{"compound": "monoclinic ordered ScTa0.5Nb0.5O4", "space_group": "P2", "method": "SevenNet-l3i5 (machine-learned potential)", "ΔE_f [eV/atom]": -3.10}